DFT results

Within SCAN, HfMoSi2 (space group Pmm2) is found to have an E_form of -0.30 eV/atom.
Within rev-vdW-DF2, MoSbS3 (space group P3m1) is found to have an E_form of -0.22 eV/atom.
diopside (CaMgSi2O6) (space group C2/c) was studied in r²SCAN+rVV10, where its E_form equals -3.25 eV/atom. Experiment gives it a formation enthalpy of -3203.2 kJ/mol, or -3.3199 eV/atom (diopside, 298 K).
Within LDA, In2PSb (space group P-4m2) is found to have an E_form of -0.11 eV/atom.
Within MACE-MPA-0 (machine-learned potential), Pt4As7Sb (space group R3) is found to have an E_form of -0.50 eV/atom.
Within PBEsol, NbAg (space group Pmma) is found to have an E_form of 0.23 eV/atom.
CSi11 (space group R3) was studied in optB88-vdW (remark: doubtful: it includes the strain energy of another functional's geometry), where its E_form equals 0.11 eV/atom.
Within SevenNet-l3i5 (machine-learned potential), zinc-blende ZnSe (space group F-43m) is found to have an E_form of -0.72 eV/atom. Experiment gives ZnSe (F-43m) a formation enthalpy of -163.2 kJ/mol (298 K).
Within SevenNet-0 (machine-learned potential), In4C3 (space group R-3m) is found to have an E_form of 0.91 eV/atom.
Hf3ZrC3O (space group Pmmm) was studied in r²SCAN, where its E_form equals -1.62 eV/atom.
Cs2Se (space group Pnma) (started as Pnma) was studied in r²SCAN, where its E_form equals -1.28 eV/atom.
MgAl2TiO6 (space group P4/mmm) was studied in PBEsol, where its E_form equals -2.48 eV/atom.